rhombohedral Li₃Sc₅S₈ (lithium scandium sulfide) [No. 166] by r2SCAN → net magnetic moment 0.00 μB/atom
monoclinic Al₁₅RhTi₈O₄₀ (aluminum rhodium titanium oxide) [No. 8] by r2SCAN → net magnetic moment 0.00 μB/atom
Hf8Ti15RuO48 [P1] by r2SCAN (remark: the magnetic order is undecided) → net magnetic moment 0.03 μB/atom
rhombohedral Pt₃Ge₄ (platinum germanide) [No. 166] by r2SCAN → net magnetic moment 0.00 μB/atom
orthorhombic copper manganite [No. 74] by r2SCAN → net magnetic moment 0.43 μB/atom
orthorhombic Ti-Co-Ni compound TiCoNi₂ [No. 63] by r2SCAN → net magnetic moment 0.25 μB/atom
monoclinic Ba₂₄Sc₂₃AlO₆₀ (barium scandium aluminum oxide) [No. 6] by r2SCAN → net magnetic moment 0.00 μB/atom
orthorhombic Tb-Pt-Ga compound Tb₃Pt₄Ga₄ [No. 71] by r2SCAN (remark: 4f moments left out) → net magnetic moment 0.00 μB/atom
trigonal HfTeSe [No. 156] by r2SCAN+rVV10 → net magnetic moment 0.00 μB/atom
monoclinic KTlS (potassium thallium sulfide) [No. 11] by r2SCAN+rVV10 → net magnetic moment 0.00 μB/atom
triclinic Cs₈K₈Pb₁₅AuCl₄₈ [No. 1] by r2SCAN+rVV10 (remark: the magnetic order is undecided) → net magnetic moment 0.01 μB/atom
monoclinic Sr₂NbN₃ (strontium niobium nitride) [No. 15] by r2SCAN → net magnetic moment 0.00 μB/atom
tetragonal CuHg₂GaS₄ (copper mercury gallium sulfide) [No. 121] by r2SCAN+rVV10 → net magnetic moment 0.00 μB/atom
ZrMnIr [Cmcm] by r2SCAN → net magnetic moment 0.05 μB/atom
orthorhombic BaLa₂ZnO₅ (barium lanthanum zinc oxide) [No. 62] by r2SCAN → net magnetic moment 0.00 μB/atom
orthorhombic TaPdTe₅ (tantalum palladium telluride) [No. 63] by r2SCAN+rVV10 → net magnetic moment 0.00 μB/atom